First-principles data

r2SCAN meta-GGA gives orthorhombic Si2Ge3C (space group Imm2, no. 44) a bulk modulus of 103 GPa.

PET-MAD-S 1.6 (machine-learned potential) gives ScInO3 (space group R-3) a bulk modulus of 183 GPa.

PET-OMAD-S (machine-learned potential) gives tetragonal MgCdSn2P4 (space group I-4, no. 82) a bulk modulus of 59 GPa.

GGA-PBEsol gives rhombohedral CaGa2TiO6 (space group R3, no. 146) a bulk modulus of 175 GPa.

GGA-PBEsol predicts that rhombohedral KAg2AsCl6 (space group R-3, no. 148) has a bulk modulus of 17 GPa.

GGA-PBEsol gives cubic LiYAuIn (space group F-43m, no. 216) a bulk modulus of 84 GPa.

PET-OMAD-S (machine-learned potential) gives BaAl2H2 (space group P-3m1) a bulk modulus of 39 GPa.

MACE-MPA-0+D3(BJ) (machine-learned potential) predicts that rhombohedral Mg3Y2O6 (space group R3m, no. 160) has a bulk modulus of 99 GPa.

PET-OMAD-S (machine-learned potential) gives La4Lu2O9 (space group P3m1) (remark: doubtful: it relaxed to a cell whose proportions differ from the given one's by over 8%) a bulk modulus of 145 GPa.

HSE06 hybrid DFT predicts that cubic Lu3Zr (space group Pm-3m, no. 221) has a bulk modulus of 48 GPa.

GGA-PBEsol predicts that Pb3C2Ge (space group Imm2) has a bulk modulus of 68 GPa.

SevenNet-0 (machine-learned potential) gives trigonal CaTiTeO6 (space group P312, no. 149) a bulk modulus of 91 GPa.

HSE06 hybrid DFT predicts that AlZr3Ti2 (space group P4/mmm) has a bulk modulus of 104 GPa.

PET-OMAD-S (machine-learned potential) gives half-Heusler ScRhTe a bulk modulus of 105 GPa.

PET-OMat-S (machine-learned potential) predicts that tetragonal Ru5RhAl6 (space group P4/mmm, no. 123) has a bulk modulus of 194 GPa.

GGA-PBEsol gives orthorhombic Ca3GeS4 (space group Pmm2, no. 25) a bulk modulus of 59 GPa.

GGA-PBEsol predicts that orthorhombic Ga5PAsSb3 (space group Imm2, no. 44) has a bulk modulus of 59 GPa.

SevenNet-l3i5 (machine-learned potential) predicts that trigonal Ag3ZnAl6 (space group P-3m1, no. 164) (remark: doubtful: the cell is unstable against strain in DFT) has a bulk modulus of 81 GPa.

SevenNet-l3i5 (machine-learned potential) predicts that rhombohedral CdZnAl4O8 (space group R3m, no. 160) has a bulk modulus of 180 GPa.

HSE06+D3(BJ) predicts that trigonal AsSCl (space group P3m1, no. 156) has a bulk modulus of 34 GPa.

SevenNet-l3i5 (machine-learned potential) gives orthorhombic Rb2CuAuO4 (space group Amm2, no. 38) a bulk modulus of 32 GPa.

PET-MAD-S 1.6 (machine-learned potential) predicts that rhombohedral AgLaPtAu (space group R3m, no. 160) has a bulk modulus of 81 GPa.

GGA-PBEsol gives orthorhombic BaMg2S3 (space group Immm, no. 71) a bulk modulus of 59 GPa.

HSE06 hybrid DFT gives orthorhombic NiSc (space group Cmcm, no. 63) a bulk modulus of 103 GPa.